With r²SCAN+rVV10, we obtain for Y₃AgSiSe₇ in R3, No. 146 a shear modulus G of 23 GPa and an elastic modulus of 58 GPa. Calculations on LiAlCr₂V₂O₈ in Cmc2₁, No. 36 with r²SCAN+U yield a shear modulus G of 81 GPa and an elastic modulus of 213 GPa. With r²SCAN+rVV10, we obtain for CsLi2Bi in P-3m1 a shear modulus G of 10 GPa and an elastic modulus of 23 GPa. Calculations on Cr8PaSn7GeAs7O48 in Cmm2 with r²SCAN+U yield a shear modulus G of 115 GPa and an elastic modulus of 294 GPa. Calculations on barium silver sulfide (Ba₆AgS₅) in P-3m1, No. 164 with GGA-PBEsol yield a shear modulus G of 19 GPa and an elastic modulus of 49 GPa. Calculations on Nb₄CN₃ in P-6m2, No. 187 with r²SCAN yield a shear modulus G of 200 GPa and an elastic modulus of 495 GPa. Calculations on LaCrTeO₆ in P-31c, No. 163 with r²SCAN yield a shear modulus G of 59 GPa and an elastic modulus of 157 GPa. Calculations on (H₃O)₂(NO₂)(NO₃)₃ in P1, No. 1 with r²SCAN+rVV10 yield a shear modulus G of 5 GPa and an elastic modulus of 12 GPa. With r²SCAN, we obtain for Li7Zr16N24 in Pmmm a shear modulus G of 114 GPa and an elastic modulus of 283 GPa. With r²SCAN, we obtain for bismuth ruthenium sulfide (BiRuS) in Pbca, No. 61 a shear modulus G of 83 GPa and an elastic modulus of 205 GPa. Calculations on magnesium zinc oxide (Mg₅Zn₂O₇) in Pmmn, No. 59 with r²SCAN yield a shear modulus G of 112 GPa and an elastic modulus of 277 GPa. Calculations on lithium tantalum telluride (Li₃TaTe₄) in I-43m, No. 217 with r²SCAN yield a shear modulus G of 17 GPa and an elastic modulus of 43 GPa. Calculations on In₂VO₄(AsO₄) in Amm2, No. 38 with r²SCAN yield a shear modulus G of 45 GPa and an elastic modulus of 115 GPa. Calculations on cobalt copper aluminum germanide (Co₂₁Cu₆Al₂₅Ge₂) in Pmmm, No. 47 with r²SCAN yield a shear modulus G of 104 GPa and an elastic modulus of 259 GPa. Calculations on La2Ru in Pnma with r²SCAN yield a shear modulus G of 18 GPa and an elastic modulus of 47 GPa. Calculations on Na4InO in F-43m with r²SCAN yield a shear modulus G of 9 GPa and an elastic modulus of 25 GPa. Calculations on RbAsSeS₅ in Pmn2₁, No. 31 with r²SCAN+rVV10 yield a shear modulus G of 3 GPa and an elastic modulus of 9 GPa. With r²SCAN, we obtain for nickel phosphide (NiP) in Cmc2₁, No. 36 a shear modulus G of 83 GPa and an elastic modulus of 215 GPa. With r²SCAN, we obtain for ordered Hf₀.₇₅Ti₀.₂₅N in R-3m, No. 166 a shear modulus G of 175 GPa and an elastic modulus of 433 GPa. With r²SCAN, we obtain for intermetallic FeNi₆Al in Fm-3m, No. 225 a shear modulus G of 105 GPa and an elastic modulus of 270 GPa. Calculations on Cu₆Ge₅O₁₄(BO₃)F in P1, No. 1 with r²SCAN+U yield a shear modulus G of 23 GPa and an elastic modulus of 61 GPa. With r²SCAN+U, we obtain for lithium beryllium vanadium oxide (LiBeVO₄) in I-4, No. 82 a shear modulus G of 43 GPa and an elastic modulus of 104 GPa. With DFT-LDA, we obtain for La₂SbTe in R-3m, No. 166 a shear modulus G of 32 GPa and an elastic modulus of 83 GPa. Calculations on Fe₂AsSe₃ in P2₁/c, No. 14 with r²SCAN yield a shear modulus G of 97 GPa and an elastic modulus of 230 GPa.